Calculated properties

Formula & Method & Interface energy [J/m2] \\
\hline
Hf3Rh5 on SiGe(001) & r2SCAN & 0.37 \\
Zr2Rh on 4H-SiC(000-1) & r2SCAN & 0.95 \\